amorphous mixed oxide of indium, gallium and zinc in the atomic proportions 1:1:4, O atom (bonded to 1 Ga and 3 Zn; 2.94 Å from the defect) at an O vacancy holding two H (charge +2; as one H on metal and a hydroxyl; the missing O was bonded to 2 Ga and 1 Zn; nearest metals Ga at 1.8 Å, Zn at 1.9 Å, Ga at 2.0 Å, Ga at 3.2 Å and Ga at 3.4 Å) by HSE06 on r2SCAN geometries (remark: such values missed their lab check; a learned potential made the glass) -> C_Q (e²qQ/h) of ¹⁷O -3.30 MHz
underdense amorphous InGaZnO₄ of density 4.75 g/cm³, O atom (of a hydroxyl; neighbours Zn at 2.21 Å (which has 4 O), In at 2.26 Å (6 O), In at 2.43 Å (6 O); H at 0.973 Å; 0.97 Å from the defect) at interstitial H (charge +1; as a hydroxyl; nearest metals Zn at 2.6 Å, In at 2.6 Å, In at 2.7 Å, Ga at 3.3 Å and Ga at 3.6 Å) by LAK on r2SCAN geometries (remark: such values missed their lab check; a learned potential made the glass; includes a lasting rearrangement of the glass) -> C_Q (e²qQ/h) of ¹⁷O -5.67 MHz, quadrupolar asymmetry 0.45
Ga-Zn-O in the amorphous phase (Ga:Zn at. ratio 5:1), O atom (bonded to 4 Ga; to 3 Ga without the defect; 2.91 Å from the defect) at an O vacancy holding one H (charge -1; as H on metal; the missing O was bonded to 3 Ga; nearest metals Ga at 1.5 Å, Ga at 1.7 Å, Ga at 1.9 Å, Ga at 3.3 Å and Ga at 3.5 Å) by DFT-r2SCAN (remark: such values missed their lab check; a learned potential made the glass; metals trap two of the electrons, and in HSE06 such forms are almost never as stable as charge +1) -> C_Q (e²qQ/h) of ¹⁷O 3.24 MHz, quadrupolar asymmetry 0.56
In-Zn-O in the amorphous phase (In:Zn at. ratio 1:3), O atom (bonded to 1 In and 3 Zn; 2.58 Å from the defect) at interstitial H (charge -1; as H on metal; nearest metals Zn at 1.8 Å, Zn at 1.9 Å, In at 2.1 Å, Zn at 2.9 Å and Zn at 3.0 Å) by LAK on r2SCAN geometries (remark: such values missed their lab check; a learned potential made the glass; usually not the lowest form at this charge) -> C_Q (e²qQ/h) of ¹⁷O 2.99 MHz
amorphous-phase In₂O₃, O atom (bonded to 3 In; 3.19 Å from the defect) at an O vacancy (charge 0; the missing O was bonded to 4 In; nearest metals In at 1.8 Å, In at 2.0 Å, In at 2.6 Å, In at 3.0 Å and In at 3.7 Å) by HSE06 on r2SCAN geometries (remark: such values missed their lab check; a learned potential made the glass; it may ionize in a larger cell) -> C_Q (e²qQ/h) of ¹⁷O 4.85 MHz
amorphous-phase Ga₂O₃, O atom (neighbours Ga at 1.89 Å (which has 5 O), Ga at 2.05 Å (5 O), Ga at 2.07 Å (4 O), Ga at 2.16 Å (5 O); 3.45 Å from the defect) at an O vacancy (charge +2; the missing O was bonded to 3 Ga; nearest metals Ga at 2.4 Å, Ga at 2.5 Å, Ga at 2.6 Å, Ga at 3.5 Å and Ga at 3.5 Å) by LAK on r2SCAN geometries (remark: such values missed their lab check; a learned potential made the glass; includes a lasting rearrangement of the glass) -> C_Q (e²qQ/h) of ¹⁷O 3.54 MHz, quadrupolar asymmetry 0.89
In-Zn-O in the amorphous phase (In:Zn at. ratio 5:1), O atom (bonded to 4 In; 3.11 Å from the defect) at an O vacancy (charge 0; the missing O was bonded to 3 In and 1 Zn; nearest metals In at 1.8 Å, Zn at 2.4 Å, In at 2.6 Å, In at 2.7 Å and In at 3.0 Å) by DFT-r2SCAN (remark: such values missed their lab check; a learned potential made the glass; it may ionize in a larger cell) -> C_Q (e²qQ/h) of ¹⁷O 1.24 MHz, quadrupolar asymmetry 0.71
amorphous In-Zn oxide (In:Zn = 1:2), O atom (bonded to 1 In and 3 Zn; 2.88 Å from the defect) at an O vacancy (charge +2; the missing O was bonded to 1 In and 3 Zn; nearest metals Zn at 2.0 Å, Zn at 2.2 Å, In at 2.4 Å, Zn at 2.7 Å and Zn at 3.3 Å) by LAK on r2SCAN geometries (remark: such values missed their lab check; a learned potential made the glass; includes a lasting rearrangement of the glass) -> C_Q (e²qQ/h) of ¹⁷O -2.18 MHz
amorphous In-Ga-Zn oxide (In:Ga:Zn = 1:3:2), O atom (bonded to 1 In and 2 Zn at 1.88 to 2.12 Å), defect-free, quenched sample 2 by r2SCAN with semicore states (remark: such values missed their lab check; a learned potential made the glass) -> C_Q (e²qQ/h) of ¹⁷O 6.00 MHz
amorphous mixed oxide of indium, gallium and zinc in the atomic proportions 2:1:1, O atom (bonded to 2 In, 1 Ga and 1 Zn at 1.88 to 2.21 Å), quenched sample no. 4, free of defects by HSE06 on r2SCAN geometries (remark: such values missed their lab check; a learned potential made the glass) -> C_Q (e²qQ/h) of ¹⁷O 3.21 MHz
amorphous mixed oxide of indium, gallium and zinc in the atomic proportions 3:1:2, O atom (bonded to 2 In, 1 Ga and 1 Zn; 3.20 Å from the defect) at an O vacancy holding two H (charge 0; as two H on metals; the missing O was bonded to 4 In; nearest metals In at 1.9 Å, In at 2.2 Å, In at 2.4 Å, In at 2.4 Å and Ga at 3.4 Å) by LAK on r2SCAN geometries (remark: such values missed their lab check; a learned potential made the glass) -> C_Q (e²qQ/h) of ¹⁷O -2.69 MHz
amorphous In-Ga-Zn oxide (In:Ga:Zn = 2:1:2), O atom (bonded to 3 In and 1 Zn; 2.67 Å from the defect) at an O vacancy holding one H (charge +1; as H on metal; the missing O was bonded to 3 In and 1 Ga; nearest metals Ga at 1.9 Å, In at 2.2 Å, In at 2.4 Å, In at 2.5 Å and Ga at 3.4 Å) by LAK on r2SCAN geometries (remark: such values missed their lab check; a learned potential made the glass) -> C_Q (e²qQ/h) of ¹⁷O 3.10 MHz